DFT results

compound & case & functional & remark & result \\
\hline
polar orthorhombic (Pca21) HfO2 with Nd on 12.5% of the cation sites and compensating vacancies on 3.12% of the O sites & stress-free, one quasi-random Hf28Nd4O62 cell, uniform polarization reversal with oxygen crossing the cation planes, through Pbcm & HSE06 on r²SCAN+rVV10 geometries & not checked against measurements; the polar phase is strongly distorted; includes an atom's hop to another site & transition-state energy for polarization switching, relative to the initial polar state 211.9 meV per formula unit \\
gas-phase dissociative electron attachment e⁻ + BCl(OMe) → BCl + OCH3⁻ & - & ωB97M-V//ωB97X-D3(BJ) & not checked against measurements & reaction threshold energy from thermochemistry at 0 K 2.53 eV \\